We ran DFT-HSE06 on gamma TiAl (-0.5% [001] uniaxial strain) and found that its average DOS within approximately ±0.2 eV of the Fermi level is 0.554 states/eV per atom, its average vF is 5.436 10⁵ m/s, its energy difference ΔE with respect to the unstrained lattice is 0.237 meV/atom and its uniaxial stress (+ tensile, − compressive) is -0.882 GPa. We ran MGGAC on HfTaMn2 (I41/amd) and found that its average DOS within approximately ±0.4 eV of the Fermi level is 0.717 states/eV per atom, its spin polarization near EF is -49.42 % and its maximum site-projected spin moment is 0.427 μB. When RbNaMnH6 (F-43m) is calculated with DFT-PBEsol (remark: doubtful: the cell is unstable against strain in DFT), the elastic stiffness coefficient c11 is 29.43 GPa, the elastic stiffness coefficient c12 is 10.47 GPa and the elastic stiffness coefficient c44 is -6.32 GPa. We ran DFT-r2SCAN on Ba6Mo3O14 (P3) and found that its magnetization M is 0.09 Bohr magnetons per atom. When YMn2Sn2 (I4/mmm) is calculated with r2SCAN+SOC (remark: not the ground state), the average DOS within approximately ±0.2 eV of the Fermi level is 0.383 states/eV per atom, the maximum site-projected spin moment is 3.958 μB and the highest atom-resolved orbital moment mL in absolute value is 0.011 μB. We ran DFT-r2SCAN on RbCeTe2 (R-3m) and found that its maximum site-projected spin moment is 1.019 μB. We ran rVV10 on U2NBiSe2 (P-4m2) and found that its magnetization M is 0.89 Bohr magnetons per atom. We ran MACE-MPA-0 (machine-learned potential) on Ta6AlGaP (P-6) and found that its elastic stiffness coefficient c44 is 97.29 GPa, its ν_VRH is 0.318, its polycrystalline P-wave velocity is 4.764 km s⁻¹, its shear sound speed (polycrystalline) is 2.460 km s⁻¹ and its elastic-constant Debye temperature TD is 323.1 K.